DFT results

Within r2SCAN, L12 FePt$_3$ (Pm-3m, cubic) is found to have a bulk modulus of 250 GPa.
Within r2SCAN, Cu$_2$GeSe$_2$S (Cmc2$_1$, orthorhombic) is found to have a density of 5.29 g/cm³, an energy above competing phases of 34 meV/atom and a cohesive energy of 3.59 eV/atom.
Within r2SCAN, LiScSi$_2$O$_6$ pyroxene (C2/c, monoclinic) is found to have a net moment of 0.00 μB/atom.
Within GW (G₀W₀@HSE06), MgCdZn2S4 (I-42m) is found to have a calculated band gap of 3.92 eV.
Within r2SCAN, SrAuIn3 (I4mm) is found to have an energy of formation of -0.56 eV/atom.
Within r2SCAN, Au$_2$O$_3$ (Fdd2, orthorhombic) is found to have a net moment of 0.00 μB/atom.
Within r²SCAN+U fit to orders, Co$_2$Mn$_3$O$_8$ (Pmn2$_1$, orthorhombic) (transition: Curie) is found to have a mean-field Curie temperature by the fit to orders of 237 K, a Curie-Weiss temperature by the fit to orders of -140 K, a magnon bandwidth by the fit to orders of 56 meV and a spin-wave stiffness by the fit to orders of 74 meV Å².
Within HSEsol, Pb$_3$GeO$_5$ (P2$_1$, monoclinic) is found to have a calculated least direct gap of 3.40 eV and a density of 8.51 g/cm³.
The (111) surface of CaNbO3 (Pnma) was studied in PBEsol, where its surface energy equals 1.44 J/m2.
Within r2SCAN, PuRh$_3$B$_2$ (P6/mmm, hexagonal) is found to have a volume of 13.2 Å³/atom.
Within r²SCAN+U, rhombohedral SnMn₂CeO₆ (No. 146) is found to have a largest atomic moment of 4.16 μB, a magnetisation of 0.00 T and a lead of parallel spins over the best other order of -25 meV per magnetic atom.
Within r2SCAN, ZrTi2C3 (P-3m1) is found to have an energy of formation of -0.93 eV/atom.